Simulation summary

When the reaction Si-H* + aniline → Si-NHPh* + H2 on Si(110), with one H on each top Si atom (1.25 nm² cell, gas at 10 Pa) is calculated with transition-state theory on r2SCAN+rVV10 (remark: this method missed its lab check on sticking probabilities; with estimated vibrations), the log10 of net reaction events per site per second at 150 °C, disregarding competing reactions is -20.7, the log10 of net reaction events per site per second at 250 °C, disregarding competing reactions is -16.9, the log10 of net reaction events per site per second at 350 °C, disregarding competing reactions is -14.4 and the log10 of net reaction events per site per second at 450 °C, disregarding competing reactions is -12.5. We ran transition-state theory on rev-vdW-DF2//r2SCAN+rVV10 on the reaction [C4H9O3P]H* + MoOCl4 → [C4H9O3P]MoOCl3* + HCl at a full inhibitor layer of butylphosphonic acid (bound by BuPO3H2 → PC4H10O3* + ½ H2; 5.6 per nm²) on clean TiN(100) (A = 1.78 nm², P = 10 Pa) (remark: not checked against measurements; each molecule is taken to wait as the bound ion; from a constrained structure, not a true saddle; its electronic state is in doubt; the adsorbed precursor is ionized, so this holds only at about one per cell; the final products' energy is unknown; with estimated vibrations) and found that its log10 of net reaction events per site per second at 250 °C, disregarding competing reactions is -53.2, its log10 of net reaction events per site per second at 400 °C, disregarding competing reactions is -41.8 and its log10 of net reaction events per site per second at 550 °C, disregarding competing reactions is -34.5. When the reaction O-H* + Ru(EtCp)2 → O-Ru(EtCp)* + EtCpH (Ru(EtCp)2 = bis(ethylcyclopentadienyl)ruthenium) at a full inhibitor layer of (dimethylamino)trimethylsilane (bound by SiMe3(NMe2) + H* → SiC3H9* + C2H7N; 2.8 per nm²), less one molecule per cell, on amorphous SiO2 with 4.1 OH per nm² (1.45 nm² cell, gas at 10 Pa) is calculated with transition-state theory on r2SCAN+rVV10 (remark: not checked against measurements; one patch of a glass that a learned potential made; the slab has a lower form; with estimated vibrations), the log10 of net reaction events per site per second at 150 °C, disregarding competing reactions is -24.4, the log10 of net reaction events per site per second at 250 °C, disregarding competing reactions is -20.3 and the log10 of net reaction events per site per second at 350 °C, disregarding competing reactions is -17.6. When the reaction MoCl5 → MoCl5* (between the inhibitors) at a full inhibitor layer of ethanol (bound by EtOH → C2H5O* + ½ H2; 5.7 per nm²) on bare Ru(0001) (1.57 nm² cell, gas at 10 Pa) is calculated with transition-state theory on rev-vdW-DF2//r2SCAN+rVV10 (remark: not checked against measurements; from a constrained structure, not a true saddle; the adsorbed precursor is ionized, so this holds only at about one per cell; the inhibitors move aside, over an unknown barrier; the top may be a constrained point on the way into the layer; with estimated vibrations), the log10 of net reaction events per site per second at 250 °C, disregarding competing reactions is 4.1, the log10 of net reaction events per site per second at 400 °C, disregarding competing reactions is 1.8 and the log10 of net reaction events per site per second at 550 °C, disregarding competing reactions is -1.2. We ran transition-state theory on optB88-vdW//r2SCAN+rVV10 on the reaction Hf(NO3)4 → HfN4O12* (with its ring open) at a full inhibitor layer of butanethiol (bound by BuSH → C4H9S* + ½ H2; 6.1 per nm²) on bare Cu(111) (1.48 nm² cell, gas at 10 Pa) (remark: not checked against measurements; a higher saddle may lie on the way; a product has no bond to the surface, and might desorb; a surface atom is drawn up, over an unknown barrier; an unconfirmed saddle; with estimated vibrations) and found that its log10 of net reaction events per site per second at 150 °C, disregarding competing reactions is -18.8, its log10 of net reaction events per site per second at 250 °C, disregarding competing reactions is -15.5 and its log10 of net reaction events per site per second at 350 °C, disregarding competing reactions is -14.3. When the reaction Mo(CO)6 → MoC6O6(NH2)* (in which the surface's Si-N bond parts, with what it took from the surface in brackets) at a full inhibitor layer of pivalic acid (bound by tBuCOOH + NH2* → C5H9O2* + NH3; 3.4 per nm²), less one molecule per cell, on amorphous Si3N4 with 4.3 NH2 and 4.3 NH per nm² (1.16 nm² cell, gas at 10 Pa) is calculated with transition-state theory on ωB97M-V//r2SCAN+rVV10 (remark: not checked against measurements; its edge-sharing tetrahedra may be unusually reactive; one patch of a glass that a learned potential made; the product can fall back, so it assumes a further step that takes 1 s; the slab has a lower form; with estimated vibrations), the log10 of net reaction events per site per second at 150 °C, disregarding competing reactions is -23.8, the log10 of net reaction events per site per second at 250 °C, disregarding competing reactions is -19.9 and the log10 of net reaction events per site per second at 350 °C, disregarding competing reactions is -18.8. When the reaction [C2H5O]* + Hf(NMe2)4 → NMe2* + [C2H5O]Hf(NMe2)3 (Hf(NMe2)4 = tetrakis(dimethylamido)hafnium) at a full inhibitor layer of ethanol (bound by EtOH → C2H5O* + ½ H2; 6.7 per nm²), less one molecule per cell, on bare W(110) (1.48 nm² cell, gas at 10 Pa) is calculated with transition-state theory on r2SCAN+rVV10 (remark: not checked against measurements; from a constrained structure, not a true saddle; the final products' energy is unknown; the reference layer relaxed to a lower form; with estimated vibrations), the log10 of net reaction events per site per second at 150 °C, disregarding competing reactions is -36.6, the log10 of net reaction events per site per second at 250 °C, disregarding competing reactions is -30.9 and the log10 of net reaction events per site per second at 350 °C, disregarding competing reactions is -27.0. When the reaction [C6H4N3]* + Mo(CO)6 → [C6H4N3]Mo(CO)5* + CO at a full inhibitor layer of benzotriazole (bound by benzotriazole + OH* → C6H4N3* + H2O; 3.6 per nm²), less one molecule per cell, on amorphous Al2O3 with 7.2×10¹⁴ OH/cm² (A = 1.11 nm², P = 10 Pa) is calculated with transition-state theory on r2SCAN+rVV10 (remark: not checked against measurements; an unconfirmed saddle; one patch of a glass that a learned potential made; the slab has a lower form; with estimated vibrations), the log10 of net reaction events per site per second at 150 °C, disregarding competing reactions is -9.2, the log10 of net reaction events per site per second at 250 °C, disregarding competing reactions is -7.5 and the log10 of net reaction events per site per second at 350 °C, disregarding competing reactions is -6.3. When the reaction O-H* + HfCp2Me2 → O-Hf(C5H5)2Me* + CH4 (HfCp2Me2 = bis(cyclopentadienyl)dimethylhafnium) at a full inhibitor layer of trimethoxy(propyl)silane (bound by Si(nPr)(OMe)3 + H* → SiC5H13O2* + CH4O; 2.5 per nm²) on amorphous HfO2 with 6.7 OH per nm² (1.19 nm² cell, gas at 10 Pa) is calculated with transition-state theory on HSE06-D3(BJ)//r2SCAN+rVV10 (remark: not checked against measurements; from a constrained structure, not a true saddle; one patch of a glass that a learned potential made; the final products' energy is unknown; with estimated vibrations), the log10 of net reaction events per site per second at 150 °C, disregarding competing reactions is -39.1, the log10 of net reaction events per site per second at 250 °C, disregarding competing reactions is -32.2 and the log10 of net reaction events per site per second at 350 °C, disregarding competing reactions is -27.4. When the reaction O-H* + Ru(dmpd)2 → O-Ru(dmpd)* + Hdmpd (Ru(dmpd)2 = bis(2,4-dimethylpentadienyl)ruthenium) on amorphous WO3 with 4.1 OH per nm² (a model of tungsten's native oxide) (1.46 nm² cell, gas at 10 Pa) is calculated with transition-state theory on HSE06-D3(BJ)//r2SCAN+rVV10 (remark: r2SCAN+rVV10 missed its lab check on sticking probabilities; a lower path may exist; one patch of a glass that a learned potential made; the saddle may be that of another motion), the log10 of net reaction events per site per second at 150 °C, disregarding competing reactions is 4.2, the log10 of net reaction events per site per second at 250 °C, disregarding competing reactions is 4.1, the log10 of net reaction events per site per second at 350 °C, disregarding competing reactions is 4.1 and the log10 of net reaction events per site per second at 450 °C, disregarding competing reactions is 4.1. We ran transition-state theory on r2SCAN+rVV10 on the reaction O-H* + MoO2Cl2 → O-MoO2Cl* + HCl on amorphous TiO2 with 4.1×10¹⁴ OH/cm² (A = 1.46 nm², P = 10 Pa) (remark: this method missed its lab check on sticking probabilities; a higher saddle may lie on the way; one patch of a glass that a learned potential made) and found that its log10 of net reaction events per site per second at 150 °C, disregarding competing reactions is 4.3, its log10 of net reaction events per site per second at 250 °C, disregarding competing reactions is 4.2, its log10 of net reaction events per site per second at 350 °C, disregarding competing reactions is 4.2 and its log10 of net reaction events per site per second at 450 °C, disregarding competing reactions is 4.1. We ran transition-state theory on rev-vdW-DF2//r2SCAN+rVV10 on the reaction FC6H4NH2 → C6H5FN* + H* (by N-H scission) on clean (110) facet of Mo (A = 1.12 nm², P = 10 Pa) (remark: this method missed its lab check on sticking probabilities) and found that its log10 of net reaction events per site per second at 150 °C, disregarding competing reactions is 4.3, its log10 of net reaction events per site per second at 250 °C, disregarding competing reactions is 4.3, its log10 of net reaction events per site per second at 350 °C, disregarding competing reactions is 4.3 and its log10 of net reaction events per site per second at 450 °C, disregarding competing reactions is 4.3.